Simulation summary

crystal  space group  functional  volume per atom [Å^3/atom]
KVBr3  P63/mmc  r2SCAN  30
tetragonal SrMnPdAs2  P4/mmm, No. 123  r2SCAN  21
NaSrBi  P-62m  PBE  34
rhombohedral Ra2FeMoO6  R-3m, No. 166  r2SCAN  14